Computed values

When a Ga dangling bond (backed by three N) with added OH near the interface of Al2O3 on Al0.25Ga0.75N(0001) (0.8 Å into the Al0.25Ga0.75N from its (0001) gallium-face interface with Al2O3 (interface 1)) is calculated with DFT-r2SCAN (remark: one site in one model; the site was built around H, so may be tight; a lower structure may be missing; the passivant also bonds to other atoms; not checked against measurements), the passivation reaction energy (negative if exothermic) exchanging atoms with O2 molecules and H2 molecules (Fermi level at mid-gap of Al0.25Ga0.75N) is -3.16 eV and the passivation reaction energy (negative if exothermic) from H2O, releasing 1/2 H2 (Fermi level at mid-gap of Al0.25Ga0.75N) is -0.67 eV.
We ran r2SCAN + transition-state theory on interstitial H in amorphous InGaZnO4 (cooled at 3 K/ps) (mean over sites) (remark: a learned potential made the glass; not checked against measurements) and found that its log10 of the lowest-barrier hop's rate per second (charge +1, the proton moves to another O, at 100 °C) is 5.2, its log10 of the lowest-barrier hop's rate per second (charge +1, the proton moves to another O, at 250 °C) is 7.4 and its log10 of the lowest-barrier hop's rate per second (charge +1, the proton moves to another O, at 400 °C) is 8.5.
When decomposition of adsorbed CH2OH to adsorbed CH2 and adsorbed OH on the Mo(111) surface is calculated with harmonic transition-state theory on r2SCAN+rVV10//rev-vdW-DF2 (remark: the same calculation in rev-vdW-DF2 missed its lab check on barriers), the log10 of the forward rate constant in s⁻¹ (200 °C) is 9.3, the log10 of the forward rate constant in s⁻¹ (300 °C) is 10.0, the log10 of the forward rate constant in s⁻¹ (400 °C) is 10.6 and the log10 of the backward rate constant in s⁻¹ (300 °C, per site at unit coverages) is -3.2.
We ran RPBE//r2SCAN+rVV10 on the removal of one surface atom as GeF4(g) on Si0.5Ge0.5(100), with OH on each dimer's Si and H on its Ge, on alternate sides of the row, after replacing 3.3 OH per nm² by F (1.23 nm² surface cell) (remark: not checked against measurements; an upper bound; one random arrangement of the alloy) and found that its removal energy (at the easiest site found, with any ligands taken from the surface) is 8.05 eV.
We ran rev-vdW-DF2 on O migration at Rh(110) (toward the bulk) (1.6 O/nm², most stable site at depth ≤ 2.15 Å → most stable site at 2.15–4.3 Å depth) and found that its overall barrier (without zero-point energy) is 1.31 eV, its zero-point correction to the barrier is -0.03 eV and its rate prefactor (300 °C) is 8.7e+12 s⁻¹.
We ran DD-RSH-CAM on a Hf substitutional on Ga in wurtzite gallium nitride in P63mc (remark: a further charge may be stable; this method missed its lab check) and found that its highest stable charge is 1 e and its lowest stable charge is 0.00 e.
We ran r2SCAN+rVV10 on an unsupported (-101) nanosheet comprising 3 cationic layers of m-HfO2 (P21/c) (uncovered surfaces) (remark: not checked against measurements; the film left that phase as it relaxed, and what it became depends on the search; the k-mesh can miss a band edge) and found that its ionisation energy (mean of both faces) is 7.23 eV, its electron affinity (mean of both faces) is 2.68 eV and its calculated band gap (counting any surface states) is 4.55 eV.
We ran r2SCAN on r2SCAN+rVV10 geometries on a surface N atom (bonded to 3 Si, and to Hf of the adsorbate; 1.5 Å below the adsorbate-free surface's top heavy atom) beside intact adsorbed Hf(OMe)4 on amorphous Si3N4 with 4.3 NH2 and 4.3 NH per nm² (coverage 0.86 per nm²) (remark: one small patch, and a learned potential made the glass; the surface is metastable, as it has a lower form) and found that its Bader charge of N (ground state) is -2.21 e and its Bader charge of N (with the core hole, counting its charge) is -1.70 e.
We ran transition-state theory on r2SCAN+rVV10 on the reaction O-H* + HfCpCl3 → O-Hf(C5H5)Cl2* + HCl (HfCpCl3 = trichloro(cyclopentadienyl)hafnium) on a-TiO2 with a surface OH coverage of 4.1 per nm² (cell footprint 1.46 nm², gas pressure set to 10 Pa) (remark: this method missed its lab check on sticking probabilities; one patch of a glass that a learned potential made; with estimated vibrations) and found that its log10 of the net rate per site in s⁻¹, ignoring competing reactions (150 °C) is 4.1, its log10 of the net rate per site in s⁻¹, ignoring competing reactions (250 °C) is 4.1, its log10 of the net rate per site in s⁻¹, ignoring competing reactions (350 °C) is 4.1 and its log10 of the net rate per site in s⁻¹, ignoring competing reactions (450 °C) is 4.0.
When the gas-phase protolysis Ni(CH2CHCH2)Cp + N2H4 → Ni(CH2CHCH2)(NH2NH) + CpH is calculated with PBE0-D3(BJ)//ωB97X-D3(BJ) (remark: the same calculation in ωB97M-V missed its lab check on transition metals' reaction enthalpies), the reaction enthalpy at 298 K is 79.2 kJ/mol.
When initially bare α-quartz SiO2(0001), closed by siloxane bridges, after adsorbing 4.9 HCl per nm² (1.44 nm² cell) is calculated with r2SCAN+rVV10 (remark: a rebuilt layer, which a real surface needn't reach; from a provisional projection), the mean Cl-Si ICOHP (added Cl bonded to 1 Si) is -7.56 eV and the mean Cl-Si bond order ICOBI (added Cl bonded to 1 Si) is 0.83.
We ran DD-PBE0 on HSE06 geometries on a B substitutional neighboring a Fe interstitial in silicon-I (charge 0, spin 3/2, about C3v symmetry, nucleus: Si with 4 Si at 2.35 to 2.36 Å, 4.54 Å from the atom with the most spin, mean of 3 alike) (remark: the isotropic part lacks core polarization) and found that its isotropic ²⁹Si hyperfine coupling a is -2.79 MHz and its axial ²⁹Si hyperfine coupling b (A∥ = a + 2b) is -0.36 MHz.
We ran PBEsol ΔSCF on HSE06 geometries on an O atom (bonded to 2 Si at 1.60 to 1.61 Å with an angle of 133°; 5.4 Å into the amorphous SiO2 from the interface) in a stack of nitrided SiO2/Si(001) (remark: atoms' shifts narrowly missed their lab check; one small model of the interface) and found that its core-level O 1s binding-energy shift (relative to the mean line inside the amorphous SiO2) is 0.01 eV, its initial-state part of the O 1s shift (relative to the mean line inside the amorphous SiO2) is -0.01 eV and its final-state (screening) part of the O 1s shift (relative to the mean line inside the amorphous SiO2) is 0.02 eV.
We ran r2SCAN+rVV10 on an antiparallel SnSe2 homobilayer switching from AbC AcB to AbC BaC stacking by interlayer sliding (ε_biaxial = +2%, registry given bottom first, anions in caps) (remark: this method missed its lab check) and found that its width of a shear domain wall (Frenkel-Kontorova model) is 3.22 nm.
When Al in place of one Ta atom 2.2 Å below the Ta(110) surface is calculated with BEEF-vdW on rescaled rev-vdW-DF2 geometries (remark: the same calculation in rev-vdW-DF2 missed its lab check on pure metals), the substitution energy (Al taken from solid Al, Ta returned to solid Ta) is -0.06 eV and the segregation energy (from the like site 4.6 Å deep, negative if this site is favored) is 0.26 eV.
When a shorted MIM capacitor with a wurtzite AlN(0001) dielectric and Cr(110) electrodes (film: 8 cation layers, single domain, electrodes: BCC Cr strained to film, interfaces: abrupt) is calculated with RPBE on r2SCAN+rVV10 geometries (remark: not checked against measurements), the out-of-plane electric field in the film (negative if it opposes the polarization) is 4.4 MV/cm.